DFT (r2SCAN) run on zinc blende BAs, Mn_B, lowest-energy structure taken separately for each charge (remark: not checked against measurements) finished: acceptor ionization energy (0/-) = 0.46 eV, pressure derivative of the (0/-1) level position above the valence-band maximum = 7 meV/GPa, pressure coefficient of the depth of the (0/-1) charge transition level below the conduction band edge = -14 meV/GPa
DFT-PBEsol run on Ti diffusion along the Σ17 (530)[001] symmetric tilt grain boundary in bcc Mo (remark: the same calculation in r2SCAN missed its lab check) finished: relative energy of substitutional Ti, referenced to the most stable Ti state there = 0.00 eV, energy difference between the substitutional Ti–vacancy pair on Mo sites and the most stable state of Ti there = 1.28 eV, excess energy of interstitial or interstitialcy Ti over the most favorable Ti state there = 1.50 eV
r²SCAN with half a core hole run on In-Ga-Zn oxide (amorphous, 2:1:2 metal atomic ratio), O atom (of a hydroxyl; neighbours Zn at 2.07 Å (which has 4 O), In at 2.13 Å (6 O), In at 2.19 Å (5 O); H at 0.998 Å; 1.0 Å from the defect) at interstitial H (charge +1; as a hydroxyl; nearest metals Zn at 2.4 Å, Zn at 2.4 Å, In at 2.5 Å, In at 2.6 Å and Ga at 2.7 Å), 1 eV smearing, energy calibration from the experimental ZnO peak position (remark: such values missed their lab check; a learned potential made the glass) finished: oxygen K-edge XAS onset (0.25 Mb cross-section threshold) = 533.90 eV, intensity-weighted mean energy of the O K-edge absorption (528–548 eV) = 540.30 eV, O K-edge XANES peak energy (peak 1 of 3) = 535.5 eV, O K-edge absorption peak energy (2nd of 3 peaks) = 537.7 eV, E_peak (O K-edge absorption, peak 3 of 3) = 540.1 eV
r²SCAN on r²SCAN+rVV10 geometries run on amorphous SnO2 network, reaction Sn-O + H2O → Sn-OH + H-O of one molecule with one Sn-O bond, arithmetic mean across 3 typical bonds (remark: the same calculation in r2SCAN+rVV10 missed its lab check on reaction energies; a learned potential made the glass; the search is unsure in glasses with a metal; many such bonds gave no path; at some sites the attacked bond doesn't fully break; at some sites it includes a lasting rearrangement of the glass) finished: product-state energy with the free molecule plus empty glass as the zero of energy (negative = more stable) = 0.97 eV
r²SCAN+rVV10 run on initially bare Si(100), with buckled dimers (p(2×2)), after adsorbing 10.2 S per nm², reaction H2S(g) → S(surface) + H2(g), 1.18 nm² cell (remark: this method missed its lab check on metals; a rebuilt layer, which a real surface needn't reach) finished: mean energy change of the reaction on going from zero to this coverage = -1.47 eV
DFT-PBEsol run on CoSi2 [Fm-3m, no. 225], Pt on Co's site near Co on Si's site (remark: not checked against measurements) finished: formation-energy difference from Pt_Si = 0.36 eV
harmonic transition-state theory on r²SCAN+rVV10//rev-vdW-DF2 run on surface reaction Al(hfac)(CH3)(a) → Al(CH3)(a) + hfac(a) on Rh(100), hfac: hexafluoroacetylacetonate (remark: the same calculation in rev-vdW-DF2 missed its lab check on barriers) finished: log₁₀ of the forward rate constant kf (s⁻¹) at 200 °C = 0.9, log₁₀ of the forward rate constant kf (s⁻¹) at 300 °C = 3.1, log₁₀ of the forward rate constant kf (s⁻¹) at 400 °C = 4.7, log10 of the site-normalized backward rate constant in s⁻¹ at unit coverages, 300 °C = 7.6
r²SCAN+rVV10 run on hydroxylated monoclinic HfO2(-111), with 2.3 terminal OH and 2.3 bridging OH per nm², reaction O-InMe2* + H2O → O-InMe(OH)* + CH4 (co-reactant's ligand exchange; following O-H* + InMe3 → O-InMe2* + CH4; the grafted In is bonded to one O and one OH of the surface), in-plane supercell area of 1.31 nm² (remark: charges from the smooth valence density) finished: net charge on the reacting In atom from Bader analysis of the transition state = 1.57 e, net charge on the reacting C atom from Bader analysis of the transition state = -0.43 e, net charge on the reacting O atom from Bader analysis of the transition state = -1.26 e, net charge on the reacting H atom from Bader analysis of the transition state = 0.42 e